Simulation summary

TASK run on single O vacancy near where Al2O3 meets the As-terminated (001) face of In0.5Ga0.5As, 5.2 Å into the amorphous Al2O3 from interface 2, the lower As-terminated (001) face of In0.5Ga0.5As against Al2O3, at a site bonded to 3 Al (remark: one site in one model; shallow levels aren't counted) finished: stable charge state q for E_F anywhere in the In0.5Ga0.5As band gap = 0.00 e